DFT results

DFT (r2SCAN) gives Ga3P2As in I-4m2 (-3% biaxial strain in the (001) plane) (remark: without LO-TO splitting) a top optical phonon of 390 cm-1.

DFT-PBEsol gives ordered Ga0.5Al0.5BN2 in Cm, no. 8 (remark: without LO-TO splitting) a top optical phonon of 956 cm-1.

HSEsol predicts that ZrLaAs in P4/nmm, no. 129 (remark: without LO-TO splitting) has a top optical phonon of 261 cm-1.

DFT-PBEsol gives SnMgNa2Se4 in I-4, no. 82 (at p = 2 GPa) (remark: without LO-TO splitting) a top optical phonon of 329 cm-1.

r²SCAN+D3(BJ) predicts that CaClI in C2/m, no. 12 (at p = 1.5 GPa) (remark: without LO-TO splitting) has a top optical phonon of 256 cm-1.

PET-OMat-S (machine-learned potential) gives ordered Mg0.2Hg0.8Se0.8Te0.2 in I-4m2, no. 119 ((001)-plane biaxial strain: +3.6%) (remark: without LO-TO splitting) a top optical phonon of 250 cm-1.

BEEF-vdW gives GaTiSc2C in P4/mmm, no. 123 (remark: without LO-TO splitting) a top optical phonon of 596 cm-1.

DFT-PBEsol predicts that Ti2TaMoNb2C6 in C2 (-0.5% biaxial strain in the (001) plane) (remark: without LO-TO splitting) has a top optical phonon of 721 cm-1.

PET-OMat-S (machine-learned potential) gives alpha-ZrCr2 (remark: without LO-TO splitting) a top optical phonon of 332 cm-1.

MACE-MPA-0 (machine-learned potential) gives ordered ZnGa0.5Al0.5 in C2/m, no. 12 (at p = 12 GPa) (remark: without LO-TO splitting) a top optical phonon of 316 cm-1.

DFT (r2SCAN) gives rock-salt MgSe in Fm-3m (remark: without LO-TO splitting) a top optical phonon of 183 cm-1.

MACE-MPA-0 (machine-learned potential) predicts that TiRuHfSi2 in I-4m2, no. 119 (remark: without LO-TO splitting) has a top optical phonon of 467 cm-1.

HISS+SOC predicts that Pt2Nb in I4/mmm, no. 139 (remark: without LO-TO splitting) has a top optical phonon of 181 cm-1.

SevenNet-0 (machine-learned potential) gives Ca2Rh3Ni2B4 in Fmmm (remark: without LO-TO splitting) a top optical phonon of 610 cm-1.

DFT-PBEsol predicts that ordered In0.4Al0.6As0.4Sb0.6 in R3m, no. 160 ((0001)-plane biaxial strain: -3%) (remark: without LO-TO splitting) has a top optical phonon of 364 cm-1.

DFT-PBEsol predicts that CdPb6Te7 in I4/mmm, no. 139 (remark: without LO-TO splitting) has a top optical phonon of 129 cm-1.